PW91 predicts that rock-salt CsCl [Fm-3m] has an electron effective mass of 0.41 m_0.

DFT (PBEsol) gives ordered Hf0.4Zr0.6O2 [R-3m] an electron effective mass of 0.85 m_0.